{"compound": "YScAlN3", "space_group": "P3m1", "system": "+2.4% uniaxial strain along [1-100], other dimensions held", "method": "PBE", "calculated smallest direct gap [eV]": 1.470}